{"formula": "fluorinated monoclinic HfO2(-111), with 18.3 F per nm²", "case": "reaction Hf* + 4 F* + Al(CH3)3(g) → Hf vacancy + HfF3(CH3)(g) + AlF(CH3)2(g) at a top Hf atom (originally bonded to already come out onto the surface, 6.3 Å from its site, and has 6 F), in a rebuilt form of the surface, 1.31 nm² cell", "xc": "ωB97M-V//r²SCAN+rVV10", "remark": "r2SCAN+rVV10 missed its lab check on which materials etch; the surface has many rebuilt forms, and lower ones may exist; the surface is metastable, as it has a lower form", "overall reaction energy per atom removed [eV]": 3.04}
{"formula": "Ti5 cluster on Ru(0001)", "case": "unreacted with the surface", "xc": "r²SCAN+rVV10", "remark": "this method missed its lab check; the program warned about an electronic state", "energy of the heaped or upright form less the flat-lying form [eV]": 3.44}